Calculated properties

Within r²SCAN+SOC, Bi substituting for Te (site 1 of 3) in a sheet of Te3 V2 (with 16.7% bismuth) (remark: doubtful) is found to have a work function φ of 4.53 eV.

A neutral S vacancy (site 1 of 2) in Cd5S3Se2 (space group Immm) (30-atom cell, from the pure elements) was studied in r²SCAN, where its formation energy equals 2.84 eV.

In substituting for Cd in rhombohedral Cd1 Mg1 O4 Zn2 (space group R3m, No. 160) (1 out of 4) was studied in r²SCAN, where its lattice parameter a equals 3.297 Å, its c-axis lattice parameter equals 32.92 Å, its mean dopant-site bond length (CN = 4) equals 2.092 Å and its relative change in volume per atom equals 0.303 %.

the orthorhombic Ge3 Y2 (001) surface (space group Immm, No. 71) (4.2 Å thick layer) was studied in optB88-vdW, where its density of states N(E) averaged over approximately EF ± 0.2 eV equals 1.027 states/eV per atom.

Ga substituting for Ti in trigonal Si2 Ti1 (space group P3_212, No. 153) (1 out of 9) was studied in r²SCAN, where its energy of substitution equals 3.61 eV.

Within r²SCAN, a neutral vacant O site (site 8 of 8) in monoclinic Mg1 O8 Zn7 (space group Cm, No. 8) (32-site supercell) is found to have a mean outward relaxation of the nearest neighbours around the defect of -0.173 Å and a maximum host-atom displacement of 0.268 Å.

cubic Cu1 F3 (space group Im-3, No. 204) was studied in PBEsol+DMFT, where its max. long-lived d moment (PM state) equals 1.781 μB and its largest instantaneous d-shell magnetic moment equals 1.832 μB.

monoclinic Ir3 Y1 (space group C2/m, No. 12) was studied in vdW-DF-cx, where its density of states N(E) averaged over approximately EF ± 0.4 eV equals 0.899 states/eV per atom.